{"compound": "amorphous InGaZnO4", "system": "Ga atom (bonded to 5 O; 2.34 Å from the defect) at interstitial H (charge +1; as a hydroxyl; nearest metals Ga at 2.3 Å, In at 2.6 Å, Ga at 2.6 Å, Zn at 2.7 Å and Ga at 2.9 Å)", "method": "LAK on r2SCAN geometries", "remark": "such values missed their lab check; a learned potential made the glass", "quadrupole interaction constant C_Q of the ⁷¹Ga nucleus [MHz]": -11.9}
{"compound": "amorphous HfO2 with 6.7 OH per nm²", "system": "reaction C3H9OSi* + H* → C3H10OSi at a full inhibitor layer of hexamethyldisilazane (bound by SiMe3(NHSiMe3) + H* → SiC3H9* + SiC3H11N; 2.5 per nm²), 1.19 nm² cell", "method": "rev-vdW-DF2//r2SCAN+rVV10", "remark": "r2SCAN+rVV10 missed its lab check on layers' densities and losses; one patch of a glass that a learned potential made", "Ea [eV]": 0.73, "ΔE_rxn (adsorbed products) [eV]": 0.72, "ΔE_rxn (separated products) [eV]": 2.01, "E_des of the gaseous product [eV]": 1.30}
{"compound": "OH-functionalized amorphous SiO2 at 4.1 OH/nm²", "system": "etch step (*O)2Si(OH)2 + H2O(g) → (*O)Si(OH)3 + *OH (H2O breaking the Si-O back bond, with a neighbouring group of the surface as the proton's relay; once the site has reacted with 1 H2O), initial coordination shell of the reacting Si: 4 O at 1.61, 1.63, 1.63 and 1.63 Å, scissile bond 1.63 Å, supercell area 1.45 nm²", "method": "HSE06-D3(BJ)//r2SCAN+rVV10 with a ωB97M-V cluster correction", "remark": "not checked against measurements; one patch of a glass that a learned potential made; one site of one small amorphous model; the surface is metastable, as it has a lower form", "E_ads of the reactant (negative if bound) [eV]": -0.70, "ΔE_rxn from isolated reactants to product [eV]": -0.24}
{"compound": "wurtzite-structure GaN with 8.33% of its cation sites occupied by Lu", "system": "(0001) layer under equibiaxial strain of -2%, one Ga44Lu4N48 special quasi-random cell, domain-wall-free polarity inversion through the h-BN-like layered structure", "method": "PBEsol", "remark": "the same calculation in r2SCAN+rVV10 missed its lab check; real films switch at far lower fields", "intrinsic coercive field from the maximum slope of the switching path, forward [MV/cm]": 48.0, "intrinsic coercive field from max. dE/dP along the path, backward switching [MV/cm]": 49.0}
{"compound": "the reaction RuOF* → RuF* + O* on Ru(0001) precovered with 5.9 N per nm²", "system": "1.02 nm² cell", "method": "RPBE//rev-vdW-DF2", "forward activation barrier from the adsorbed reactant [eV]": 0.24, "reverse activation energy relative to the separately adsorbed products [eV]": 0.64, "transition-state destabilisation relative to the clean surface, both energies referenced to the gas (positive = less stable) [eV]": 0.99}
{"compound": "o-HfO2:Zr (Pca2₁, 75% of cations) with the dopants filling successive neighbouring cation planes stacked along [010]", "system": "Zr24Hf8O64 supercell, cell shape and volume relaxed to zero stress", "method": "LDA", "remark": "not checked against measurements", "bulk modulus K (VRH) [GPa]": 229, "isotropic aggregate shear modulus, (GV + GR)/2 [GPa]": 113}
{"compound": "gaseous GaC9H23N2O, the monomer of Ga2(C7H17N2O)2(Me)4 (C7H17N2O has SMILES CN(C)CC([O-])CN(C)C)", "system": "from the crystal with space group P-1, 1 formula unit per primitive cell, hypothetical packing copied from the In analogue, an ordered model of a disordered crystal", "method": "rev-vdW-DF2", "μ [D]": 4.21}
{"compound": "the reaction CH2OH* → CH2* + OH* on Ni(111)", "method": "r2SCAN+rVV10//rev-vdW-DF2", "remark": "the same calculation in rev-vdW-DF2 missed its lab check", "forward activation barrier from the adsorbed reactant [eV]": 0.69}
{"compound": "B-Ta2O5", "space_group": "No. 15", "system": "Mn_Ta", "method": "r2SCAN with HSE06 band edges", "remark": "the carriers may be the host's own; a charge may not be stable; this method missed its lab check", "highest stable charge state [e]": 2}
{"compound": "gas-phase reaction Nb(O)Et3 → Nb(O)Et2 + Et", "method": "PBE0-D3(BJ)", "reactant Nb-C distance to the leaving group [Å]": 2.157, "total Mayer-Wiberg bond order to the leaving ligand": 0.86, "inverse compliance constant of the breaking bond [N/m]": 201, "q_Bader(leaving ligand) in the reactant [e]": -0.44, "De to unrelaxed fragments [kJ/mol]": 329}
{"compound": "gas-phase reaction [AlH2(NMe2)]2 → 2 AlH2(NMe2)", "method": "a collision-limit estimate on r2SCAN-D4//PBE0-D3(BJ)", "remark": "not checked against measurements", "upper-bound log10 k(p→∞) at 200 °C, with k in s⁻¹": -5.6, "upper-bound log10 k(p→∞) at 300 °C, with k in s⁻¹": -1.2, "upper-bound log10 k(p→∞) at 400 °C, with k in s⁻¹": 1.8}
{"compound": "OH-terminated a-WO3 (4.1 OH/nm²) as a model for tungsten native oxide", "system": "reaction O-H* + Ru(acac)2(CO)2 → O-Ru(acac)(CO)2* + Hacac (Ru(acac)2(CO)2 = bis(acetylacetonato)dicarbonylruthenium), lateral cell area 1.46 nm², under 10 Pa of gas", "method": "transition-state theory on rev-vdW-DF2//r2SCAN+rVV10", "remark": "this method missed its lab check on sticking probabilities; a higher saddle may lie on the way; one patch of a glass that a learned potential made; the saddle covers only part of the step", "log10 of the net turnover frequency in s⁻¹ at 150 °C, neglecting competing reactions": -2.7, "log10 of the net turnover frequency in s⁻¹ at 250 °C, neglecting competing reactions": -2.8, "log10 of the net turnover frequency in s⁻¹ at 350 °C, neglecting competing reactions": -2.8, "log10 of the net turnover frequency in s⁻¹ at 450 °C, neglecting competing reactions": -2.8}